Computed values

NaAg4F5 in I4/m, gap: HSE06, wavelength: 589, thickness: 500 by r2SCAN+rVV10 with independent particles and HSE06's gap, where absorption reaches 1 per μm (remark: by direct transitions alone, 0.15 eV above the indirect gap) → photon energy at which the absorption coefficient reaches 1 μm⁻¹ 1.90 eV
Ni2MgF6 in P-31m by r2SCAN+U → theoretical density 4.35 g/cm³, signed distance to the hull of all other phases (positive above) 28 meV per atom
Ba2Ca2As2O in I4/mmm by derived from diffusion Monte Carlo on cohesion (with LDA's fixed nodes) and from the RPA on formation and cohesion (on r2SCAN's orbitals) → RPA underbinding in the cohesive energy 0.05 eV/atom
NiSrH6 in R-3m by r²SCAN → elastic shear modulus 26 GPa, Young's modulus E 65 GPa